1. α-cristobalite SiO₂(101) with 4.9 single Si-OH groups per nm², reaction O-ZnMe* + H → O-Zn(CH2)* + H2 (hydrogen abstraction by a radical; following O-H* + ZnMe2 → O-ZnMe* + CH4; the grafted Zn is bonded to one O of the surface), lateral cell area of 1.63 nm²: transition-state theory on r2SCAN+rVV10 (remark: not checked against measurements) log10(rate/s⁻¹) per free site from the gas at 1 Torr, 100 °C 4.1, log10(rate/s⁻¹) per free site from the gas at 1 Torr, 200 °C 4.2, log10(rate/s⁻¹) per free site from the gas at 1 Torr, 300 °C 4.2, log10(rate/s⁻¹) per free site from the gas at 1 Torr, 400 °C 4.3
2. (111)-oriented germanium in which every top surface atom carries one H atom, etch step (*Ge)GeH2F + H2O(g) → *GeH + GeH2F(OH)(g) (H2O breaking the last Ge-Ge back bond), 1.25 nm² slab model: transition-state theory on HSE06-D3(BJ)//r2SCAN+rVV10 with a CCSD(T) cluster correction (remark: r2SCAN+rVV10 missed its lab check on barriers) log10(r/s⁻¹) for barrier crossing per vacant site from the gas at 1 Torr and 25 °C -22.7, log10(r/s⁻¹) for barrier crossing per vacant site from the gas at 1 Torr and 250 °C -12.1, log10(r/s⁻¹) for barrier crossing per vacant site from the gas at 1 Torr and 600 °C -6.3, log10 of the rate constant in s⁻¹ for reaction from the adsorbed state at 25 °C -15.9, log10 of the rate constant in s⁻¹ for reaction from the adsorbed state at 250 °C -3.9